Computed values

We ran PBE on CoCu2Ag3In6 [P2/m] and found that its mean distance between the silver site and the 10 closest atoms is 2.824 Å.